Computed values

[transition-state theory on ωB97M-V//r²SCAN+rVV10] SiOCH model surface of methylated a-SiO₂ (2.8 Si-CH₃/nm², 1.4 OH/nm²), reaction O-H* + TaCl5 → O-TaCl4* + HCl at a full inhibitor layer of (dimethylamino)trimethylsilane (bound by SiMe3(NMe2) + H* → SiC3H9* + C2H7N; 0.7 per nm²), surface cell area 1.45 nm², p = 10 Pa (remark: not checked against measurements; one patch of a glass that a learned potential made; the slab may have a lower form; with estimated vibrations): log10(r_net / s⁻¹) per site at 250 °C, competing reactions neglected = -14.5, log10(r_net / s⁻¹) per site at 400 °C, competing reactions neglected = -11.4, log10(r_net / s⁻¹) per site at 550 °C, competing reactions neglected = -9.5